clean (100)-oriented TiN surface, bis(ethylcyclopentadienyl)ruthenium adsorbed on a full inhibitor layer of pentanenitrile (bound by BuCN → C5H8N* + ½ H2; 2.8 per nm²), less one molecule per cell,, 1.78 nm² cell, gas at 10 Pa | transition-state theory on r2SCAN+rVV10 (remark: not checked against measurements; its electronic state is in doubt; with estimated vibrations) | log10 θeq of the intact molecule at 250 °C, neglecting reactions: -1.6
a-HfO2 (F coverage: 6.7 nm⁻²), reaction Ru(tmm)(CO)3 → Ru(tmm)(CO)2* + CO (Ru(tmm)(CO)3 = tricarbonyl(trimethylenemethane)ruthenium) at a full inhibitor layer of aniline (bound by aniline → aniline*; 3.3 per nm²), less one molecule per cell,, 1.19 nm² cell, gas at 10 Pa | transition-state theory on r2SCAN+rVV10 (remark: not checked against measurements; one patch of a glass that a learned potential made; the slab has a lower form; with estimated vibrations) | lg(r_net / s⁻¹) per site, competing pathways excluded, T = 150 °C: -16.4 | lg(r_net / s⁻¹) per site, competing pathways excluded, T = 250 °C: -13.4 | lg(r_net / s⁻¹) per site, competing pathways excluded, T = 350 °C: -11.4
bare amorphous Al2O3, (1-ethyl-1,4-cyclohexadiene)(ethylbenzene)ruthenium adsorbed, 1.11 nm² cell | transition-state theory on rev-vdW-DF2//r2SCAN+rVV10 (remark: this method missed its lab check on desorption; crowded by its periodic images; includes a rearrangement of the surface; one patch of a glass that a learned potential made) | Arrhenius activation energy Ea,des for desorption of the intact molecule, T = 250 °C: 1.57 eV | log10 of the rate constant for non-dissociative desorption in s⁻¹ at 150 °C: 0.2 | log10 of the rate constant for non-dissociative desorption in s⁻¹ at 250 °C: 3.8 | log10 of the rate constant for non-dissociative desorption in s⁻¹ at 350 °C: 6.2 | log10 of the rate constant for non-dissociative desorption in s⁻¹ at 450 °C: 7.9
bare W(110), reaction Hf(NMe2)4 → C8H23HfN4* + H* (by C-H scission; Hf(NMe2)4 = tetrakis(dimethylamido)hafnium) at a full inhibitor layer of CF3C2H4SH (bound by CF3C2H4SH → C3H4SF3* + ½ H2; 6.1 per nm²), 1.48 nm² cell, gas at 10 Pa | transition-state theory on r2SCAN+rVV10 (remark: not checked against measurements; from a constrained structure, not a true saddle; the final products' energy is unknown; with estimated vibrations) | lg(r_net / s⁻¹) per site, competing pathways excluded, T = 150 °C: -91.4 | lg(r_net / s⁻¹) per site, competing pathways excluded, T = 250 °C: -75.3 | lg(r_net / s⁻¹) per site, competing pathways excluded, T = 350 °C: -64.2
Mo native oxide, modeled as a-MoO3 with 4.1 OH/nm², reaction Ru(tmm)(CO)3 → Ru(tmm)(CO)2* + CO (Ru(tmm)(CO)3 = tricarbonyl(trimethylenemethane)ruthenium) at a full inhibitor layer of (dimethylamino)trimethylsilane (bound by SiMe3(NMe2) + H* → SiC3H9* + C2H7N; 2.7 per nm²), 1.46 nm² cell, gas at 10 Pa | transition-state theory on rev-vdW-DF2//r2SCAN+rVV10 (remark: not checked against measurements; one patch of a glass that a learned potential made; with estimated vibrations) | lg(r_net / s⁻¹) per site, competing pathways excluded, T = 250 °C: -16.1 | lg(r_net / s⁻¹) per site, competing pathways excluded, T = 350 °C: -13.4
pristine Ru(0001), reaction C3H7O* + H2 → iPrOH + H* at a full inhibitor layer of isopropanol (bound by iPrOH → C3H7O* + ½ H2; 3.8 per nm²), 1.57 nm² cell | r2SCAN+rVV10 (remark: this method missed its lab check on layers' densities and losses; a lower path may exist; the adsorbed molecule has a nearly broken bond) | activation energy Ea referenced to the adsorbed state: 0.67 eV
amorphous Si3N4 surface with 4.3 NH2 nm⁻² and 4.3 NH nm⁻², reaction [C6H5O]* + HfCl4 → Cl* + [C6H5O]HfCl3 at a full inhibitor layer of phenol (bound by phenol → C6H5O* + H*; 1.7 per nm²), less one molecule per cell,, 1.16 nm² cell, gas at 10 Pa | transition-state theory on ωB97M-V//r2SCAN+rVV10 (remark: not checked against measurements; an unconfirmed saddle; its edge-sharing tetrahedra may be unusually reactive; one patch of a glass that a learned potential made; the slab has a lower form; with estimated vibrations) | lg(r_net / s⁻¹) per site, competing pathways excluded, T = 150 °C: -13.9 | lg(r_net / s⁻¹) per site, competing pathways excluded, T = 250 °C: -8.8 | lg(r_net / s⁻¹) per site, competing pathways excluded, T = 350 °C: -5.2
pristine Cu(111), H2O adsorbed on a full inhibitor layer of (dimethylamino)dimethyl(octyl)silane (bound by SiMe2(nOct)(NMe2) → SiC12H28N* + ½ H2; 1.3 per nm²), 1.48 nm² cell | r2SCAN+rVV10 (remark: this method missed its lab check on layers' densities and losses) | molecular adsorption energy (negative if bound): -0.39 eV
a-SiO2 (4.1 OH/nm²), reaction O-[C3H9Si]* + Cu(dmap)2 → O-Cu(dmap)* + [C3H9Si]dmap (Cu(dmap)2 = bis(1-dimethylamino-2-propoxo)copper) at a full inhibitor layer of (dimethylamino)trimethylsilane (bound by SiMe3(NMe2) + H* → SiC3H9* + C2H7N; 2.8 per nm²), 1.45 nm² cell, gas at 10 Pa | transition-state theory on r2SCAN+rVV10 (remark: not checked against measurements; an unconfirmed saddle; crowded by its periodic images; one patch of a glass that a learned potential made; the slab has a lower form; with estimated vibrations) | lg(r_net / s⁻¹) per site, competing pathways excluded, T = 150 °C: -26.8 | lg(r_net / s⁻¹) per site, competing pathways excluded, T = 250 °C: -22.7 | lg(r_net / s⁻¹) per site, competing pathways excluded, T = 350 °C: -19.9